Computed values

| formula | symmetry | method | result |
|---|---|---|---|
| triclinic AgZrF6 | P-1 | DFT (r2SCAN) | density ρ 4.20 g/cc; energy above the convex hull of competing phases 70 meV per atom; cohesive energy 4.69 eV/atom |
| Sc2V3F15 | Pmm2 | r²SCAN+U | density ρ 2.78 g/cc |